{"formula": "the gas-phase dissociative ionization e⁻ + MnCp(CO)2(NH3) → Mn(CO)2(NH3) + Cp⁺ + 2 e⁻", "xc": "ωB97M-V//ωB97X-D3(BJ)", "remark": "not checked against measurements; the double hybrid and the other functionals disagree; spin-contaminated", "thermodynamic energy threshold E_thr at 0 K [eV]": 12.20}
{"formula": "gas-phase ion-pair formation e⁻ + Cu(acac)(py) → Cu(acac)⁻ + pyridine⁺ + e⁻", "case": "acac: acetylacetonato, py: pyridine", "xc": "ωB97M-V//ωB97X-D3(BJ)", "remark": "not checked against measurements", "thermodynamic energy threshold E_thr at 0 K [eV]": 10.13}
{"formula": "gas-phase dissociative electron attachment e⁻ + SnMe3(NiPr2) → SnMe2(NiPr2)⁻ + CH3", "xc": "r2SCAN-D4//ωB97X-D3(BJ)", "remark": "not checked against measurements", "thermodynamic energy threshold E_thr at 0 K [eV]": 0.82}
{"formula": "gas-phase dissociative electron attachment e⁻ + BMe2(tBu) → BMe2 + tBu⁻", "xc": "B2GP-PLYP-D3(BJ)//ωB97X-D3(BJ)", "remark": "not checked against measurements", "thermodynamic energy threshold E_thr at 0 K [eV]": 4.03}
{"formula": "gas-phase dissociative ionization e⁻ + BH(NMe2) → BH + NMe2⁺ (rearranged) + 2 e⁻", "xc": "ωB97M-V//ωB97X-D3(BJ)", "remark": "not checked against measurements", "thermodynamic energy threshold E_thr at 0 K [eV]": 10.33}
{"formula": "gas-phase dissociative ionization e⁻ + NbCl5(NCMe) → NbCl5⁺ + MeCN + 2 e⁻", "case": "NCMe: acetonitrile", "xc": "r2SCAN-D4//ωB97X-D3(BJ)", "remark": "not checked against measurements", "thermodynamic energy threshold E_thr at 0 K [eV]": 10.75}
{"formula": "gas-phase electron-impact dissociative ionization Mg(OAc)₂ + e⁻ → OAc⁺ (rearranged) + Mg(OAc) + 2e⁻", "xc": "CCSD(T)//ωB97X-D3(BJ)", "remark": "not checked against measurements", "thermodynamic energy threshold E_thr at 0 K [eV]": 13.34}
{"formula": "gas-phase dissociative ionization e⁻ + Hf(NMe2)2(OH)2 → Hf(NMe2)(OH)2 + NMe2⁺ (rearranged) + 2 e⁻", "xc": "PBE0-D3(BJ)//ωB97X-D3(BJ)", "remark": "not checked against measurements", "thermodynamic energy threshold E_thr at 0 K [eV]": 9.69}
{"formula": "gas-phase dissociative electron attachment e⁻ + Ni(allyl)(hfac) → Ni(hfac)⁻ + allyl", "case": "hfac: hexafluoroacetylacetonato", "xc": "ωB97M-V//ωB97X-D3(BJ)", "remark": "not checked against measurements; the double hybrid and the other functionals disagree; a ground state's spin is unsure", "thermodynamic energy threshold E_thr at 0 K [eV]": 0.99}
{"formula": "the gas-phase dissociative ionization e⁻ + ScCl3(OMe2) → ScCl3 + Me2O⁺ + 2 e⁻", "xc": "CCSD(T)//ωB97X-D3(BJ)", "remark": "not checked against measurements", "thermodynamic energy threshold E_thr at 0 K [eV]": 11.57}
{"formula": "loss of the neutral Me-amd ligand on electron-impact ionization of TiCl₃(Me-amd) vapor, giving TiCl₃⁺ and 2 e⁻", "case": "Me-amd: N,N'-dimethylacetamidinato", "xc": "r2SCAN-D4//ωB97X-D3(BJ)", "remark": "not checked against measurements", "thermodynamic energy threshold E_thr at 0 K [eV]": 12.30}
{"formula": "gas-phase dissociative ionization e⁻ + SiF3(hmds) → SiF2(hmds)⁺ (rearranged) + F + 2 e⁻", "case": "hmds: bis(trimethylsilyl)amido", "xc": "r2SCAN-D4//ωB97X-D3(BJ)", "remark": "not checked against measurements", "thermodynamic energy threshold E_thr at 0 K [eV]": 12.33}
{"formula": "gas-phase dissociative electron attachment e⁻ + MoCl5(thf) → MoCl4(thf)⁻ + Cl", "case": "thf: tetrahydrofuran", "xc": "B2GP-PLYP-D3(BJ)//ωB97X-D3(BJ)", "remark": "not checked against measurements", "thermodynamic energy threshold E_thr at 0 K [eV]": -0.48}
{"formula": "the gas-phase dissociative electron attachment e⁻ + MnEt(CO)4 → Mn(CO)4⁻ + C2H5", "xc": "ωB97M-V//ωB97X-D3(BJ)", "remark": "not checked against measurements; far from the other functionals", "thermodynamic energy threshold E_thr at 0 K [eV]": 0.72}
{"formula": "SbH₂⁺ + NiPr₂ + 2e⁻ channel in electron ionization of gas-phase SbH₂(NiPr₂)", "xc": "B2GP-PLYP-D3(BJ)//ωB97X-D3(BJ)", "remark": "not checked against measurements", "thermodynamic energy threshold E_thr at 0 K [eV]": 10.61}
{"formula": "gas-phase dissociative electron attachment e⁻ + Te(NH2)(NEt2) → Te(NH2) + NEt2⁻", "xc": "PBE0-D3(BJ)//ωB97X-D3(BJ)", "remark": "not checked against measurements", "thermodynamic energy threshold E_thr at 0 K [eV]": 1.15}